Q: What does PBEsol give for the (100) face of AgBaCuSb2 (space group P4/nmm) (7.1 Å film)?
A: The surface formation energy is 0.68 J/m².